Calculated properties

| compound | space group | theory | electron DOS effective mass [m0] | N_c at 300 K [per cm³] | CB1–CB2 separation [eV] | effective mass of a hole (m*_h) [m0] | m_h* (DOS) [m0] | effective valence band density of states (300 K) [per cm³] |
|---|---|---|---|---|---|---|---|---|
| cubic LiSr₄B₃N₆ | Im-3m, #229 | r2SCAN | 0.39 | 6.2e+18 | 0.85 | 0.91 | 1.8 | 6e+19 |
| rhombohedral Rb₂LiPbF₆ | R-3m, #166 | r2SCAN | 2.9 | 1.2e+20 | 3.84 | 34 | 21 | 2.4e+21 |